Simulation summary

When tetragonal SnSrN in P4/nmm is calculated with DFT (r2SCAN), the phonon-limited resistivity at 300 K is 17.3 μΩ cm.
We ran DFT (r2SCAN) on rhombohedral Ga2Zn2Ca2Sr in R-3m and found that its phonon-limited resistivity at 300 K is 44.2 μΩ cm.
When orthorhombic TaGeSi in Fdd2 is calculated with DFT (r2SCAN), the phonon-limited resistivity at 300 K is 30.0 μΩ cm. In experiments on TaGeSi (P6222), the resistivity is 60 μΩ cm (298 K).
When tetragonal Ag3Mg in I4/mmm is calculated with DFT-PBEsol, the phonon-limited resistivity at 300 K is 2.8 μΩ cm.
We ran DFT-PBEsol on tetragonal Zn3Cu2Ta in P4/mmm and found that its phonon-limited resistivity at 300 K is 11.8 μΩ cm.
When orthorhombic CuWNbTi in Pmmm is calculated with DFT (r2SCAN), the phonon-limited resistivity at 300 K is 22.5 μΩ cm.
We ran DFT (r2SCAN) on tetragonal InPt2Mg in P4/mmm and found that its phonon-limited resistivity at 300 K is 3.9 μΩ cm.
We ran DFT (r2SCAN) on tetragonal CuWNbTa in P4mm and found that its phonon-limited resistivity at 300 K is 32.5 μΩ cm.